When polar orthorhombic Hf0.5Zr0.5O2 (space group 29) with cation-site Ba at 3.12% and compensating O vacancies on 1.56% of the O sublattice ((001) layer under equibiaxial strain of +2%, one Zr16Hf15BaO63 special quasi-random cell, domain-wall-free polarization reversal through the tetragonal phase) is calculated with r2SCAN+rVV10 (remark: the tetragonal structure is no minimum here, so the path may pass by others), the V_TS per cation is 35.01 Å³ and the calculated band-gap energy (at the transition state) is 4.48 eV.